| compound | space group | measured | functional | result |
|---|---|---|---|---|
| trigonal HfTaBe₄C₄ | P-3m1, no. 164 | - | r2SCAN | density 8.35 g/cm³; energy above competing phases 31 meV/atom; cohesive energy 6.51 eV/atom; states at Fermi level 0.08 per eV per atom |
| tetragonal Tl₂VO₃ | I4mm, no. 107 | - | r²SCAN+rVV10 | formation energy -1.68 eV per atom |
| monoclinic FeTaTe₃ | P2₁/m, no. 11 | - | r²SCAN+rVV10 | calculated band gap 0.07 eV |
| orthorhombic CaWMoO₇ | Pma2, no. 28 | - | HSE06 | calculated band gap 5.17 eV |
| rhombohedral K₂NiCl₆ | R-3m, no. 166 | - | r²SCAN+rVV10 | volume 23.6 Å³ per atom |
| cubic BeFe₂O₄ | Fd-3m, no. 227 | - | PBE+U | density 4.57 g/cm³ |
| monoclinic VPO₄·H₂O | C2/c, no. 15 | - | r2SCAN | magnetic moment 0.22 μB per atom |
| hexagonal Tl₂Ca(CO₃)₂ | P-6m2, no. 187 | - | optB86b-vdW | volume 19.5 Å³ per atom |
| cubic ZrMnNi₂ | Fm-3m, no. 225 | - | r2SCAN | largest atomic moment 3.99 μB; magnetisation 1.02 T; size of the spin polarisation at Fermi level 9 %; lead of parallel spins over the best other order 11 meV per magnetic atom |
| rhombohedral Sr₂Pt₁₁Au₆ | R-3m, no. 166 | - | r2SCAN | density 16.60 g/cm³; energy above competing phases 64 meV/atom; cohesive energy 4.87 eV/atom; states at Fermi level 0.58 per eV per atom |
| tetragonal MgNi₁₁ | P4/mmm, no. 123 | - | r2SCAN | density 8.49 g/cm³; energy above competing phases 36 meV/atom; cohesive energy 4.41 eV/atom; states at Fermi level 0.97 per eV per atom |
| monoclinic CsAgF₄ | C2/m, no. 12 | - | a learned potential, on a structure that the potential relaxed and DFT didn't | volume by a learned potential, on a structure that it relaxed and DFT didn't 21.36 Å³ per atom; formation energy by a learned potential, on a structure that it relaxed and DFT didn't -1.720 eV per atom; energy above rivals by a learned potential, on a structure that it relaxed and DFT didn't 44 meV per atom |
| SrTaO2N | Imma | - | r2SCAN | density 7.97 g/cm³; cohesive energy 6.66 eV/atom |
| WZ AlAs | - | AlAs (F-43m): formation enthalpy -27.8 kcal/mol (298 K) | HSEsol | formation energy -0.60 eV per atom |
| rhombohedral BaPbTe₂ | R-3m, no. 166 | - | r²SCAN+rVV10 | density 6.44 g/cm³; cohesive energy 3.85 eV/atom |
| monoclinic Na₂Li₃AuS₃ | C2/m, no. 12 | - | an optimally tuned hybrid with spin-orbit coupling | calculated band gap 4.20 eV |
| rhombohedral Mn₂CrI₇ | R-3m, no. 166 | - | r²SCAN+rVV10 | magnetic moment 1.30 μB per atom |
| tetragonal ordered Cs₀.₅Rb₁.₅O | P-4m2, no. 115 | - | r²SCAN+rVV10 | formation energy -1.12 eV per atom |
| hexagonal Pd₆Al₂B | P-62m, no. 189 | - | r2SCAN | magnetic moment 0.00 μB per atom |
| monoclinic CoB₂O₄ | Pc, no. 7 | - | r2SCAN | density 4.08 g/cm³; cohesive energy 6.21 eV/atom |
| orthorhombic Ti₅GeSi₂ | Cmcm, no. 63 | - | PBE | magnetic moment 0.00 μB per atom |
| Cs2LiFeF6 | P4/mmm | - | r²SCAN+U | density 4.48 g/cm³; energy above competing phases 60 meV/atom |
| triclinic LiMnMo₂O₈ | P1, no. 1 | - | r²SCAN+U | density 4.79 g/cm³; energy above competing phases 11 meV/atom |
| tetragonal Mg₂PtAu₃ | P4/mmm, no. 123 | - | r2SCAN | formation energy -0.51 eV per atom |